First-principles data

| crystal | space group | method | bulk modulus [GPa] |
|---|---|---|---|
| Cu2RuTa | #139 | GGA-PBEsol | 227 |
| AlCo2Ge5Ni4 | #139 | PET-OMat-S (machine-learned potential) | 133 |
| CuNi2Pb | #139 | PET-OMat-S (machine-learned potential) | 128 |
| Ga2Po4Sr | #97 | PET-MAD-S 1.6 (machine-learned potential) | 27 |
| HfN2RuTi2 | #6 | GGA-PBEsol | 223 |
| NiCuP2 | P-3m1 | PET-OMat-S (machine-learned potential) | 125 |
| AgPdY2 | #123 | optPBE-vdW | 77 |
| ordered Zn0.25Mg0.75Se0.25Te0.75 | #25 | GGA-PBEsol | 41 |